First-principles data

We ran r2SCAN+rVV10 on CdPbRb2Br4Cl2 in P21/c and found that its formation energy per atom is -1.56 eV atom⁻¹.

We ran HSEsol on MgLiBS3 in Cc and found that its formation energy per atom is -1.05 eV atom⁻¹.

When MgGeP2 in I-42d is calculated with DFT (r2SCAN), the formation energy per atom is -0.40 eV atom⁻¹.

When WFeZn2O6 in P1 is calculated with r2SCAN+U, the formation energy per atom is -1.85 eV atom⁻¹.

We ran DFT (r2SCAN) on Li5GeP3 in Imm2 and found that its formation energy per atom is -0.65 eV atom⁻¹.

When Mg2La7N8 in P-3m1 is calculated with DFT (r2SCAN), the formation energy per atom is -1.39 eV atom⁻¹.

We ran r2SCAN+U on Y3Cu3O8 in P21 and found that its formation energy per atom is -2.44 eV atom⁻¹.

When Na2S3 in C2 is calculated with r2SCAN+rVV10, the formation energy per atom is -0.82 eV atom⁻¹. Experiment gives Na2S3 (phase not stated) a formation enthalpy of -103.4 kcal/mol (298 K).

We ran DFT (r2SCAN) on Al2NiSr in Cmcm and found that its formation energy per atom is -0.45 eV atom⁻¹.

When CdSiN2 in I-42d is calculated with r2SCAN+rVV10, the formation energy per atom is -0.79 eV atom⁻¹.

We ran vdW-DF3-opt2 on NbTe3 in P21/m and found that its formation energy per atom is -0.32 eV atom⁻¹.

We ran DFT (r2SCAN) on Os6RuW in P-6m2 and found that its formation energy per atom is -0.04 eV atom⁻¹.

When AuKS in Pnma is calculated with r2SCAN+rVV10, the formation energy per atom is -0.82 eV atom⁻¹.

We ran DFT (r2SCAN) on Sr2La2MgO4(O2)2 in C2/c and found that its formation energy per atom is -2.78 eV atom⁻¹.

When TlSe in R-3m is calculated with rev-vdW-DF2, the formation energy per atom is -0.13 eV atom⁻¹. As measured, TlSe (I4/mcm) has a formation enthalpy of -61.3 kJ/mol (298 K).

We ran DFT (r2SCAN) on ScZrNb3C3N2 in R3m and found that its formation energy per atom is -1.20 eV atom⁻¹.

When NbTiB4 in P6/mmm is calculated with DFT (r2SCAN), the formation energy per atom is -0.95 eV atom⁻¹.

We ran r2SCAN+U on Ni3O4 in Cmmm and found that its formation energy per atom is -1.06 eV atom⁻¹.

When Ti2Y2O5S2 in I4/mmm is calculated with r2SCAN+rVV10, the formation energy per atom is -3.24 eV atom⁻¹.

When 4Hb-TaS2 is calculated with rev-vdW-DF2, the formation energy per atom is -1.13 eV atom⁻¹. In experiments on TaS2 (hexagonal), the formation enthalpy is -354 kJ/mol (298 K).

When SnTe3O8 in Ia-3 is calculated with HSE06+D3, the formation energy per atom is -1.21 eV atom⁻¹. In the lab, it shows a formation enthalpy of -1613.7 kJ/mol (cubic, 296 K, Knudsen effusion mass spectrometry).

We ran r2SCAN+U on WV2ZnO6 in R3 and found that its formation energy per atom is -2.11 eV atom⁻¹.

We ran r2SCAN+rVV10 on KCsI2 in P4/mmm and found that its formation energy per atom is -1.69 eV atom⁻¹.

When In7Ge2P7 in R3m is calculated with r2SCAN+rVV10, the formation energy per atom is -0.25 eV atom⁻¹.